Formula	System	Method	Remark	Quadrupole coupling C_Q of ¹⁷O [MHz]
low-density a-InGaZnO4 (ρ = 5.24 g/cm³)	O atom (bonded to 4 In; to 3 In without the defect; 3.18 Å from the defect) at an O vacancy (charge 0; the missing O was bonded to 1 In, 1 Ga and 1 Zn; nearest metals Zn at 1.6 Å, Ga at 1.8 Å, In at 2.5 Å, Zn at 2.6 Å and In at 3.1 Å)	HSE06 on r²SCAN geometries	such values missed their lab check; a learned potential made the glass	-4.06